Task: estimate the r2SCAN+U result for NaMo2(PO4)3 (C2).
Answer: largest sphere-integrated spin magnetisation 1.12 Bohr magnetons and energy change from the most favourable altermagnetic order to the most favourable competing order -2.8 meV per magnetic atom

Q: What does DFT-r2SCAN give for NaCaVO4 (Cmcm)?
A: The average QTAIM charge of Na is 0.89 e, the average QTAIM charge of Ca is 1.63 e, the average QTAIM charge of V is 2.24 e and the average QTAIM charge of O is -1.19 e.

Q: What does DFT-r2SCAN give for YP2 (P21/c)?
A: The intraband plasma frequency is 0.56 eV, the vF,rms is 2.81 ×10⁵ m/s, the figure of merit ρ0λ is 455 ×10⁻¹⁶ Ω m², the ωp,min is 0.31 eV, the largest intraband plasma frequency is 0.67 eV and the figure of merit ρλ along the optimal transport axis is 333 ×10⁻¹⁶ Ω m².

Task: estimate the DFT-r2SCAN result for V2NiAl (P4/mmm) (remark: elastically unstable).
Answer: ρ 6.03 g/cm3

Task: estimate the DFT-r2SCAN result for Pd4Pt4Al (I4/mmm).
Answer: Im ε_inter at ħω = 0.5 eV 131, Im ε_inter at ħω = 0.75 eV 71, Im ε_inter at ħω = 1 eV 50, Im ε_inter at ħω = 1.25 eV 37, Im ε_inter at ħω = 1.5 eV 27 and Im ε_inter at ħω = 2 eV 17

Q: What does DFT-HSE06 give for CuIn2PS2 (I-4m2)?
A: The computed E_gap is 0.98 eV.

Task: estimate the DFT-r2SCAN result for IrPTe (P21/c).
Answer: density of states effective mass for electrons 1.6 m₀, effective density of states at the conduction band edge at 300 K 4.8e+19 cm⁻³, splitting between the lowest and second-lowest conduction bands 0.00 eV, hole effective mass mp* 0.39 m₀, mdh* 0.68 m₀ and effective DOS Nv (T = 300 K) 1.4e+19 cm⁻³

Task: estimate the DFT-r2SCAN result for WBe12 (I4/mmm).
Answer: density of states at the Fermi level with spin-orbit coupling 0.09 per eV per atom and E_coh (SOC) 4.19 eV per atom

Q: What does DFT-r2SCAN give for Ta4RhIr3 (Pmmm)?
A: The Ta 5d partial density of states at the Fermi level per eV per Ta atom is 0.86, the Rh 4d partial density of states at the Fermi level per eV per Rh atom is 0.36 and the Ir 5d partial density of states at the Fermi level per eV per Ir atom is 0.36.

Task: estimate the r2SCAN+rVV10 result for BaMo3Te3 (P63/m).
Answer: Ba 5d partial density of states at the Fermi level per eV per Ba atom 0.45, Mo 4d partial density of states at the Fermi level per eV per Mo atom 0.68, Te 5s partial density of states at the Fermi level per eV per Te atom 0.015 and Te 5p partial density of states at the Fermi level per eV per Te atom 0.048

Q: What does r2SCAN+rVV10 give for Ta3SBr7 (Cm)?
A: The stiffness coefficient c11 is 117 GPa, the stiffness coefficient c12 is 32.0 GPa, the stiffness coefficient c13 is 10.7 GPa, the stiffness coefficient c22 is 116 GPa, the stiffness coefficient c23 is 10.6 GPa and the stiffness coefficient c33 is 36.0 GPa.

Q: What does r2SCAN+U give for Li4Fe2Ti3V3O16 (P1)?
A: The ΔEf is -2.59 eV per atom.